First-principles data

At the r2SCAN+D3(BJ) level, As2Sb2Se3Te3 (P2/m) (remark: doubtful: the gap is so narrow that the bands may be inverted) shows an electron effective mass of 0.18 m_e.
According to HSE06+D3, zinc gallium sulfide (ZnGa2S4) (P-3m1) (P = 2 GPa) has a calculated electronic band gap of 1.73 eV.
At the GFN1-xTB (tight binding) level, willemite-II Si3N4 (biaxial ε_∥ = +1.5%, (001) plane) shows a calculated direct gap E_g,dir of 4.687 eV. In the lab, unstrained Si3N4 (γ, spinel, Fd-3m) shows a band gap of 5.05 eV.
At the ωB97X level, CdCN2 (R-3m) (biaxial ε_∥ = -0.8%, (0001) plane) shows a calculated electronic band gap of 8.39 eV.
According to DFT-r2SCAN, strontium mercury arsenide (SrHgAs) (P-6m2) (fixed SrAuAs cell) has a DOS within ~0.2 eV of E_F of 0.557 states/eV per atom, a ⟨v_F⟩ of 5.244 10⁵ m/s, a C11 of 89.86 GPa, a C12 of 112.6 GPa, a C13 of 38.18 GPa and a C33 of 81.69 GPa.
According to r2SCAN+D3(BJ), C3H12AlN (R3m) (biaxial ε_∥ = +3.6%, (11-20) plane) has an electron effective mass of 1.49 m_e.
According to PET-OMAD-S (machine-learned potential), Pd4Cd3 (R-3) (remark: without LO-TO splitting) has a highest Γ-point phonon frequency of 186 cm⁻¹.
According to DFT-r2SCAN, MgHg2Hf3Ti3Ag3 (Cmm2) (+1% axial strain along [010] at fixed cross-section) has a calculated electronic band gap of 0.00 eV.
According to DFT-PBEsol, Ba2Cl3Br (P-3m1) has a softest optical mode frequency at q = 0 (negative if unstable) of 54.72 cm⁻¹.
According to B3PW91, C2H2N2Se (Pnma) has a calculated electronic band gap of 3.05 eV.
At the PET-OMat-S (machine-learned potential) level, Cd3Zn4SSe6 (Cm) (uniaxial strain ∥ [010]: +1.5%) shows an elastic strain energy of 1.050 meV per atom and a uniaxial stress (tension positive) of 0.861 GPa.
At the CHGNet 0.3.0 (machine-learned potential) level, cadmium gadolinium oxide (CdGd3O) (R-3m) (uniaxial strain ∥ [0001]: -2%) shows an average volume per atom of 23.7 Å³ per atom.